{"formula": "Al2GaInN4", "sg": "Cm", "xc": "PBE", "average electron effective mass [mₑ]": 0.19}
{"formula": "Ca4SeTe3", "sg": "Pm-3m", "xc": "PBEsol+D3(BJ)", "average electron effective mass [mₑ]": 0.30}
{"formula": "β-CdH2O2", "case": "nanosheet, 4-layer stack", "xc": "PBEsol+D3(BJ)", "average electron effective mass [mₑ]": 0.27}
{"formula": "Bi4IKO6", "sg": "P6/mmm", "xc": "PBE", "average electron effective mass [mₑ]": 0.35}
{"formula": "Pb2AlGa3O8", "sg": "P1", "xc": "PBEsol", "remark": "doubtful", "average electron effective mass [mₑ]": 1.07}
{"formula": "KLiNbO6Ta", "sg": "R3", "xc": "mBJ", "average electron effective mass [mₑ]": 1.12}
{"formula": "δ-gallium(II) selenide", "measured": "GaSe (phase not stated): electron mass = 0.17 m_e (in the basal plane, direct-gap conduction band minimum)", "xc": "LDA", "average electron effective mass [mₑ]": 0.10}
{"formula": "GaInSSe", "sg": "R3m", "case": "nanosheet, 1-layer-thick film", "xc": "PBE+D3(BJ)", "average electron effective mass [mₑ]": 0.18}
{"formula": "GeN4SiZn2", "sg": "Pc", "xc": "PBEsol", "average electron effective mass [mₑ]": 0.26}
{"formula": "SeTe4Zn5", "sg": "I-4", "xc": "PBE", "average electron effective mass [mₑ]": 0.09}
{"formula": "scandium(III) chloride", "sg": "R-3", "case": "nanosheet, 2-layer stack", "xc": "LDA", "average electron effective mass [mₑ]": 2.10}
{"formula": "Ge2SSnTe2", "sg": "Cm", "xc": "WC", "average electron effective mass [mₑ]": 0.24}
{"formula": "Ga3InMg2O8", "sg": "R-3m", "xc": "PW91", "average electron effective mass [mₑ]": 0.26}
{"formula": "Al2AsIn2P3", "sg": "Cm", "xc": "PW91", "average electron effective mass [mₑ]": 0.10}
{"formula": "MoS3Se3W2", "sg": "Cm", "xc": "r2SCAN+D3(BJ)", "remark": "doubtful", "average electron effective mass [mₑ]": 0.60}
{"formula": "BiSbSnTe4", "sg": "C2/m", "case": "nanosheet, 2-layer stack", "xc": "rVV10", "average electron effective mass [mₑ]": 0.10}
{"formula": "AlGa3SSeTe2", "sg": "P3m1", "xc": "LDA", "average electron effective mass [mₑ]": 0.16}
{"formula": "BiSSbTe2", "sg": "R3m", "case": "nanosheet, 1-layer-thick film", "xc": "PBE+D3(BJ)", "average electron effective mass [mₑ]": 0.10}
{"formula": "Ga2SeTe", "sg": "Cm", "xc": "PBE+D3(BJ)", "average electron effective mass [mₑ]": 0.23}
{"formula": "Al4AsIn4Sb7", "sg": "Fmm2", "xc": "PBEsol", "average electron effective mass [mₑ]": 0.04}
{"formula": "AsCdSe3", "sg": "R-3", "xc": "rVV10", "average electron effective mass [mₑ]": 0.12}
{"formula": "Al4Bi3LaO12", "sg": "Im-3m", "xc": "PBEsol", "remark": "doubtful", "average electron effective mass [mₑ]": 0.30}
{"formula": "SSeSn2", "sg": "Amm2", "case": "nanosheet, 1-layer-thick film", "xc": "rev-vdW-DF2", "average electron effective mass [mₑ]": 0.13}
{"formula": "Bi2SSb2SeTe4", "sg": "Cm", "xc": "PBE+D3(BJ)", "average electron effective mass [mₑ]": 0.16}
{"formula": "Ge2SbScSe5", "sg": "P3m1", "xc": "LDA", "remark": "doubtful", "average electron effective mass [mₑ]": 0.60}
{"formula": "Al3N6Sc2Y", "sg": "P2/m", "xc": "mBJ", "average electron effective mass [mₑ]": 0.41}
{"formula": "Ba4HfS12Zr3", "sg": "P-1", "xc": "r2SCAN", "average electron effective mass [mₑ]": 0.33}
{"formula": "antimony(III) selenide", "sg": "Pnma", "case": "nanosheet, 1-layer-thick film", "xc": "LDA", "average electron effective mass [mₑ]": 0.14}
{"formula": "GeN4SiSn", "sg": "P2_1/m", "xc": "PBE", "average electron effective mass [mₑ]": 0.26}
{"formula": "Al4In2As5P", "sg": "Cm", "xc": "PBEsol+D3", "average electron effective mass [mₑ]": 0.08}
{"formula": "CdIn4Se8Zn", "sg": "C2", "xc": "PW91", "average electron effective mass [mₑ]": 0.11}
{"formula": "Rb2HfI5Cl", "sg": "I4mm", "xc": "PBE", "remark": "doubtful", "average electron effective mass [mₑ]": 1.18}